DFT results

Ga$_3$AsSb$_2$ in No. 36, (1 1 0)-oriented surface, 12.4 Å thin film
functional: PBEsol
surface energy: 0.50 J/m2

TiNbCN in No. 156, (11$\bar{2}$0)-oriented surface, 8.9 Å thin film
functional: PBE
remark: doubtful: it includes the strain energy of another functional's geometry
surface energy: 2.39 J/m2